formula; space group; case; theory; remark; result
zinc-blende ZnS; F-43m; N on S's site, net spin 1 μB at charge 0 and 0 μB at charge -1; DD-r2SCAN; -; "(−1/0) level relative to the valence band maximum 0.57 eV; (−1/0) level's depth below the conduction band minimum 3.37 eV"
an extra Ru atom in amorphous ZrSiO4; -; mean over cells' lowest sites; PBEsol on r2SCAN geometries; "not checked against measurements; a learned potential made the glass; this method may prefer other sites"; (+3/+4) level relative to the valence band maximum 0.84 eV
GaN; -; Fe_Ga–H_i, most favourable atomic arrangement for each defect charge; DD-r2SCAN; not checked against measurements; "(0/+1) level relative to the valence band maximum 1.68 eV; pressure coefficient of the (+1/0) transition level relative to the valence band maximum 3 meV/GPa; pressure dependence of the (+1/0) level depth below E_C, d(E_C − E_T)/dP 35 meV/GPa"
corundum (Al2O3); -; W_Al center, overall spin moment 2 μB when the defect charge is -1, 1 μB when it is -2; HISS; "one charge is never the lowest (negative U); a lower state was found; this method missed its lab check"; "(−2/−1) level relative to the valence band maximum 9.01 eV; (−2/−1) level's depth below the conduction band minimum 0.44 eV"
substitutional Te on the P site in freestanding single-layer black phosphorus; -; -; dielectric-dependent range-separated hybrid r2SCAN; "depends on the cell's size; such values missed their lab check"; "(−1/0) level relative to the valence band maximum 1.83 eV; (−1/0) level's depth below the conduction band minimum 0.32 eV; ε(0/-1) vs. vacuum -3.93 eV"
an extra Ti atom in hydrogenated amorphous silicon nitride (SiN:H) with 20% H; -; mean over cells' lowest sites; PBEsol on r2SCAN geometries; "not checked against measurements; the glass is a bond-switching model; inside a band"; (+3/+4) level relative to the valence band maximum -0.30 eV
alpha-As2Te3; No. 12; Pd_As center, 4i Wyckoff site, 6 Te neighbours, mean distance 2.87 Å; G0W0@r2SCAN + r2SCAN+rVV10 relaxation energies; "spin-orbit coupling matters here, and is left out; less sure for a partly filled d or f shell; not converged with the cell's size; not checked against measurements"; (0/+1) level relative to the valence band maximum 0.48 eV
cubic La2O3; No. 206; W_i center; r2SCAN with HSE06 band edges; "a lower state may be missing; spin-orbit coupling matters here, and is left out; less sure for a partly filled d or f shell; r2SCAN misplaces the host's 4f levels; an unsure finite-size correction; a charge may not be stable; the host's gap may be too narrow"; "(+4/+5) level relative to the valence band maximum 2.26 eV; (+4/+5) level's depth below the conduction band minimum 2.66 eV; (+3/+4) level relative to the valence band maximum 2.43 eV; (+3/+4) level's depth below the conduction band minimum 2.50 eV"
ZrSiO4; I41/amd; Fe on Si's site; r2SCAN with HSE06 band edges; "less sure for a partly filled d or f shell; the host's gap may be too narrow; this method missed its lab check"; "(+1/+2) level relative to the valence band maximum 0.69 eV; (+1/+2) level's depth below the conduction band minimum 5.76 eV; (0/+1) level relative to the valence band maximum 1.66 eV; (0/+1) level's depth below the conduction band minimum 4.79 eV; (−1/0) level relative to the valence band maximum 2.37 eV; (−1/0) level's depth below the conduction band minimum 4.08 eV"
4H-CSi; -; B_Si–Mg_Si, both defects at cubic (k) sites of the Si sublattice, net magnetic moment 2 μB when the charge is +1 and 3 μB when it is 0; HSE06; the spin is unsure; "(0/+1) level relative to the valence band maximum 0.32 eV; (0/+1) level's depth below the conduction band minimum 2.82 eV"
β-N4Si3; -; Al_Si–Si_N, 3-fold Si-coordinated N site, mean distance 1.73 Å, total magnetic moment 1 μB for q = +3 and 0 μB for q = +2, metastable configuration for q = +3; r²SCAN; "it has rearranged away from the named sites; one charge is never the lowest (negative U); one charge would lose its carrier to a band; this method missed its lab check"; "(+2/+3) level relative to the valence band maximum -0.46 eV; (+2/+3) level's depth below the conduction band minimum 5.45 eV"
HfO4Zr; No. 7; La_Hf–Y_Hf, atomically ordered alloy, global-minimum geometry for each charge state q; HSE06; "the pair may not be bound; its two charges lie on unlike sites or axes; not checked against measurements"; "(−2/0) level relative to the valence band maximum 1.18 eV; pressure coefficient of the (0/-2) transition level relative to the valence band maximum 8 meV/GPa; pressure dependence of the (0/-2) level depth below E_C, d(E_C − E_T)/dP 3 meV/GPa"
rutile TiO2; P42/mnm; Ga on Ti's site, net spin 2 μB at charge +1 and 1 μB at charge 0; HSE06; "depends on the cell's size; the host itself traps this carrier about as well"; "(0/+1) level relative to the valence band maximum 0.29 eV; (0/+1) level's depth below the conduction band minimum 3.13 eV"
Sb-for-Se substitution in a freestanding 1T-phase SnSe2 monolayer; -; -; r2SCAN+rVV10+SOC; "a shallow level, mostly set by the cell's size; depends on the cell's size; such values missed their lab check"; "(0/+1) level relative to the valence band maximum 0.75 eV; (0/+1) level's depth below the conduction band minimum 0.33 eV; ε(+1/0) vs. vacuum -5.55 eV"
monoclinic HfO2; P21/c; C on O's site next to S on O's site, in its lowest form at each charge; r²SCAN; "its two charges lie on unlike sites or axes; not checked against measurements"; "(−2/0) level relative to the valence band maximum 3.02 eV; pressure coefficient of the (0/-2) transition level relative to the valence band maximum 21 meV/GPa; pressure dependence of the (0/-2) level depth below E_C, d(E_C − E_T)/dP -15 meV/GPa"
MgO; -; N_O–Na_Mg, most favourable atomic arrangement for each defect charge; DD-r2SCAN; not checked against measurements; "(−1/0) level relative to the valence band maximum 2.70 eV; pressure coefficient of the (0/-1) transition level relative to the valence band maximum 1 meV/GPa; pressure dependence of the (0/-1) level depth below E_C, d(E_C − E_T)/dP 63 meV/GPa"